r2SCAN on HSE06 geometries gives a substitutional sulfur dopant next to a substitutional oxygen dopant in cubic diamond (C) (charge +1, spin 1/2, about Cs symmetry, nucleus: C with 3 C at 1.48 to 1.50 Å, with the most spin) (remark: in a test radical the isotropic part was over 25% off the all-electron value) an A_iso(¹³C) of 223 MHz and a ¹³C anisotropic hyperfine parameter b (A∥ = a + 2b) of 79.3 MHz.

PBEsol on HSE06 geometries gives an iron atom occupying a silicon lattice site in 3C-SiC (F-43m) (3C polytype, charge 0, spin 2, about C3v symmetry, nucleus: C with 3 Si at 1.88 to 1.90 Å and 1 Fe at 1.99 Å, 1.99 Å from the atom with the most spin) (remark: may be spin-contaminated) an A_iso(¹³C) of -4.23 MHz, a ¹³C anisotropic hyperfine parameter b (A∥ = a + 2b) of -0.85 MHz and an integrated spin magnetization in the atom's Voronoi volume of 0.012 electrons.